amorphous InGaZnO4, O atom (neighbours Ga at 1.83 Å (which has 4 O), In at 2.11 Å (6 O), In at 2.18 Å (6 O), In at 2.27 Å (6 O)), defect-free, quenched sample 5
functional: HSE06 ΔSCF on r²SCAN geometries
remark: not checked against measurements; a learned potential made the glass
O 1s BE shift vs. mean O BE of the defect-free film: 0.28 eV